LAK on r2SCAN geometries predicts that Sb-doped InGaZnO4 (R3m, 4% of Zn sites, 4.9×10²⁰ cm⁻³) (host crystal with unmixed Ga and Zn layers at its undoped r2SCAN lattice constants, regularly spaced neutral dopants on sites with mirror symmetry only, without spin-orbit effects) (remark: not checked against measurements) has a dopant scattering potential for electrons (rms matrix element times cell volume, between states 0.50 Å⁻¹ apart and 0.80 eV from the band edge) of 170 eV Å³.